Computed values

The C(i) defect in zinc-blende gallium monoarsenide in #216 (charge state +1, C_2v symmetry) was studied in RPBE at r²SCAN's lattice, where its bond length C-Ga (at the defect, 64-site cell, one k-point) equals 1.898 Å.